Simulation summary

Formula; Case; Functional; Remark; E_ads − E_ads(clean surface), positive if weaker [eV]
SiH3CH3 on the Si-terminated (110) surface of Mo3Si precovered with 17.7 F/nm²; surface cell area 1.35 nm²; RPBE//rev-vdW-DF2; "the same calculation in rev-vdW-DF2 missed its lab check on clean surfaces; the surface itself rearranges; it binds differently on the clean surface"; 0.87
HBr(ads) on (Al,Sc)-terminated Al3Sc(111) with Br preadsorbed at 8.6 nm⁻²; surface cell area 1.16 nm²; rev-vdW-DF2; "this method missed its lab check on clean surfaces; an adsorbed state may be short-lived; it binds differently on the clean surface"; 0.20
HCOOH adsorbed on the (0001) surface of Ru precovered with 3.1 Me-amd per nm²; 1.59 nm² cell, Me-amd: N,N'-dimethylacetamidinate; optB88-vdW//rev-vdW-DF2; "the same calculation in rev-vdW-DF2 missed its lab check on clean surfaces; the clean surface's cell may differ in width; it binds differently on the clean surface"; 0.29
CH2OH(ads) on Rh(111) with an initial acetylacetonate coverage of 1.9 per nm²; 1.57 nm² cell, acac: acetylacetonate; r2SCAN+rVV10//rev-vdW-DF2; "the same calculation in rev-vdW-DF2 missed its lab check on clean surfaces; the slab's lower magnetic state isn't used; the clean surface's cell may differ in width"; -0.09
Mo(CH2CHCHCH2)3 adsorbed on Mo(110) with an O precoverage of 11.4 nm⁻²; surface cell area 1.75 nm²; RPBE//rev-vdW-DF2; "the same calculation in rev-vdW-DF2 missed its lab check on clean surfaces; an adsorbed state may be short-lived; the layer has a lower arrangement that the search missed; it binds differently on the clean surface"; 3.28
NH3 on Ir(111) with 1.9 hfac nm⁻² preadsorbed; 1.61 nm² cell, hfac: hexafluoroacetylacetonate; RPBE//rev-vdW-DF2; "the same calculation in rev-vdW-DF2 missed its lab check on clean surfaces; the clean surface's cell may differ in width"; -0.02
SiH3SiHSiH3 adsorbed on Si-terminated MnP-type RhSi(011) (axes b < a < c) precovered with 4.4 PF3 per nm²; 1.58 nm² cell; r2SCAN+rVV10//rev-vdW-DF2; "the same calculation in rev-vdW-DF2 missed its lab check on clean surfaces; an adsorbed state may be short-lived; an adsorbate has partly split"; 2.05
Al(CH3CH(CH2)CH3)3 adsorbed on Al-terminated θ-CuAl2(001) precovered with 1.1 iPr-amd per nm²; 1.83 nm² cell, iPr-amd: N,N'-diisopropylacetamidinate; RPBE//rev-vdW-DF2; "the same calculation in rev-vdW-DF2 missed its lab check on clean surfaces; an adsorbed state may be short-lived; it binds differently on the clean surface"; 1.23
AlI3 adsorbed on a NiAl(110) surface terminated by aluminum and nickel and already carrying 3.7 cyclopentadienyl ligands per square nanometer; surface cell area 1.64 nm²; r2SCAN+rVV10//rev-vdW-DF2; "the same calculation in rev-vdW-DF2 missed its lab check on clean surfaces; an adsorbed state may be short-lived; it may split as it lands; the clean surface's cell may differ in width; it binds differently on the clean surface"; 0.69
Ni(iPr-amd)2 adsorbed on Ni/Si-terminated NiSi(111) precovered with 2.6 H per nm²; 1.54 nm² cell, iPr-amd: N,N'-diisopropylacetamidinate; RPBE//rev-vdW-DF2; "the same calculation in rev-vdW-DF2 missed its lab check on clean surfaces; the layer rearranges into a higher form than its reference, and a lower one may exist; it binds differently on the clean surface"; 0.09
CoCl(ads) on (Al,Co)-terminated CoAl(110) with Cl preadsorbed at 6.6 nm⁻²; surface cell area 0.91 nm²; rev-vdW-DF2; "this method missed its lab check on clean surfaces; the program warned about an electronic state"; 0.89
TiCl4 coadsorbed with a pre-existing N(CH3)2 adlayer (3.7 per nm²) on Si-terminated C54-TiSi2(111); surface cell area 1.36 nm²; optB88-vdW//rev-vdW-DF2; "the same calculation in rev-vdW-DF2 missed its lab check on clean surfaces; it binds differently on the clean surface"; -0.08